Cu₂InPd₂Sn in I4mm, +0.8% biaxial strain in the (110) plane
functional: r2SCAN+rVV10
mean atomic volume: 16.5 Å^3/atom

AgNaSe₄Y₂ in P2/m, at 3 GPa
functional: GGA-PBEsol
mean atomic volume: 22.7 Å^3/atom

RuCoNiAl3 in P4mm
functional: MS-B86bl
mean atomic volume: 12.3 Å^3/atom

Ba₂CaPbTe₄ in P2/m
functional: GGA-PBEsol
mean atomic volume: 36.9 Å^3/atom

Cu₂Se₃Zr in C2/m
functional: HSE
mean atomic volume: 21.5 Å^3/atom

BeTe₃Zn₂ in P3m1, at 0.5 GPa
functional: LDA+U
mean atomic volume: 25.0 Å^3/atom

ordered Hf₀.₇₅Zr₀.₂₅O₂ in P2/m
functional: GGA-PBEsol
mean atomic volume: 12.5 Å^3/atom

Ba2ScSbO6 in Fm-3m
functional: LDA
mean atomic volume: 13.4 Å^3/atom

La8Se11S in Pm
functional: GGA-PBEsol
mean atomic volume: 26.8 Å^3/atom

Al3PAs2 in I-4m2, +2% biaxial strain in the (001) plane
functional: SG4
mean atomic volume: 22.3 Å^3/atom

AgZnZr in P6̄m2
functional: r²SCAN
mean atomic volume: 17.7 Å^3/atom

GeN₂Sr in I4̄2d
functional: mBEEF
mean atomic volume: 14.4 Å^3/atom